Q: What does r²SCAN give for LiGeSe2 (#12)?
A: The E_form is -0.70 eV atom⁻¹.